According to HSE06 hybrid DFT, Al on Hf's site next to Ta on Hf's site in HfO2 (space group Pca21) (charge -1, spin 1/2, about C1 symmetry, nucleus: O with 1 Ta at 2.11 Å and 3 Hf at 2.12 to 2.26 Å, 2.11 Å from the atom with the most spin) (remark: the electron may be partly the host's own) has an isotropic hyperfine parameter a for ¹⁷O of 1.29 MHz, an A_dip(¹⁷O) (A∥ = A_iso + 2A_dip) of -3.67 MHz, a spin-up minus spin-down electron count in the atom's Voronoi cell of 0.042 electrons and a p contribution to the site's PAW-sphere spin magnetisation of 0.006 electrons.